Computed values

compound & case & theory & remark & ionization potential [eV] \\
\hline
GaS & 2D slab, at the lattice parameters of GaSe & HSE06@PBE & - & 6.55 \\
MoSeTe & 2D slab & HSE & doubtful & 5.90 \\
SSn & 2D slab & GGA-PBE & doubtful & 6.65 \\
BiSb3Se2Te4 & sheet, +1.6% uniaxial strain in its plane, at right angles to a shortest lattice vector & r2SCAN+rVV10 & - & 5.14 \\
Al2TeSe & sheet, +1% biaxial strain in its plane & GGA-PBEsol & - & 5.54 \\
ordered MoSe0.5S1.5 & 2D slab, both in-plane lattice constants changed by +0.8% & PW91 & - & 5.74 \\
Ga6TeSe2S3 & sheet, +0.8% uniaxial strain along a shortest lattice vector & r²SCAN & doubtful & 6.24 \\
Ge2S5SbSc & 2D slab, -1% uniaxial strain along the shortest lattice vector & r²SCAN & doubtful & 6.59 \\
Te2W & 2D slab & GGA-PBE & - & 4.70 \\
GaTe2Tl & 2D slab & GGA-PBE & doubtful & 4.66 \\
Bi2PbSe4 & 2D slab, +1% in-plane uniaxial strain perpendicular to the shortest lattice vector & r²SCAN & - & 6.21 \\
PtSe2 & sheet & GGA-PBEsol & - & 5.72 \\
Ge2CO2 & sheet, -3% biaxial strain in its plane & GGA-PBEsol & - & 7.53 \\
Sb2Te3 & sheet & r²SCAN & - & 5.13 \\
ordered In0.5Ga0.5Se & 2D slab, both in-plane lattice constants changed by +2.25% & LAK & doubtful & 6.11 \\
Bi2Te3 & 2D slab, both in-plane lattice constants changed by +1.5% & DFT-LDA & - & 5.68 \\
InSb3Se3Te3 & 2D slab, at the lattice parameters of BiSb3Se3Te3 & DFT-LDA & doubtful & 5.49 \\
GaHO2 & 2D slab, at the lattice parameters of AuHO2 & HSEsol & - & 6.97 \\
AlGaIn2Se6 & 2D slab & revPBE+D3(BJ) & - & 5.39 \\
BiSbSe3 & 2D slab, +1% uniaxial strain along the shortest lattice vector & HSE06@PBE & doubtful & 6.00 \\
As2GePb & 2D slab & GGA-PBEsol & doubtful & 4.05 \\
Cu2S4W & 2D slab, +2% in-plane uniaxial strain perpendicular to the shortest lattice vector & GGA-PBEsol & - & 5.71 \\
Ba2GeS4Sn & 2D slab & vdW-DF-cx & doubtful & 2.42 \\
Bi2GeTe4 & 2D slab & HSE & - & 5.45 \\
SbScSe2Te & 2D slab, both in-plane lattice constants changed by +1% & rSCAN & doubtful & 6.37 \\
CdCl2 & 2D slab & PBE+D3 & - & 8.12 \\
Cl6LuY & 2D slab, both in-plane lattice constants changed by +0.75% & r²SCAN & - & 8.72 \\
GeSe & 2D slab, +6% uniaxial strain along the shortest lattice vector, other dimensions fixed & HSE06@PBE & - & 4.97 \\
Cl2Pb & 2D slab & HSE06@PBE & - & 8.06 \\
S2Sn & 2D slab, +1.6% uniaxial strain along the shortest lattice vector, other dimensions fixed & GGA-PBEsol & - & 6.79 \\
BiSbSeTe2 & 2D slab & PBE0@PBE & doubtful: the step to a band edge, which was taken from another method's bands, may not hold here & 5.65 \\
SnPtSe4 & sheet, +2.4% uniaxial strain in its plane, at right angles to a shortest lattice vector & PBE0@PBE & - & 6.41 \\